At the r2SCAN+rVV10 level, SnTe5 (space group C2/m) shows an electrons per atom (filled shells, Sn 5s) of 1.4, a band centre from the Fermi level (filled shells, Sn 5s) of -7.53 eV, an electrons per atom (filled shells, Sn 5p) of 2.3, an electrons per atom (filled shells, Te 5s) of 1.9, a band centre from the Fermi level (filled shells, Te 5s) of -10.94 eV and an electrons per atom (filled shells, Te 5p) of 4.1.
According to r2SCAN, Cu₅Zn₂Ge (space group I4/mmm) has an electrons per atom (filled shells, Cu 3d) of 9.8, a band centre from the Fermi level (filled shells, Cu 3d) of -3.49 eV, an electrons per atom (filled shells, Zn 3d) of 10, a band centre from the Fermi level (filled shells, Zn 3d) of -7.92 eV, an electrons per atom (filled shells, Ge 4s) of 1.6 and a band centre from the Fermi level (filled shells, Ge 4s) of -9.16 eV.
At the r2SCAN+U+rVV10 level, RbK2Cu2Cl6 (space group C2/m) shows an electrons per atom (filled shells, Rb 4p) of 6.0, a band centre from the Fermi level (filled shells, Rb 4p) of -9.84 eV, an electrons per atom (filled shells, K 3p) of 6.0, a band centre from the Fermi level (filled shells, K 3p) of -12.76 eV, an electrons per atom (filled shells, Cu 3d) of 9.6 and a band centre from the Fermi level (filled shells, Cu 3d) of -2.65 eV.
At the r2SCAN+rVV10 level, silver bismuth disulfide (space group R3̄m) shows an electrons per atom (filled shells, Ag 4d) of 9.8, a band centre from the valence band top (filled shells, Ag 4d) of -3.26 eV, an electrons per atom (filled shells, Bi 6s) of 2.0, a band centre from the valence band top (filled shells, Bi 6s) of -9.79 eV, an electrons per atom (filled shells, Bi 6p) of 2.1 and an electrons per atom (filled shells, S 3p) of 4.8.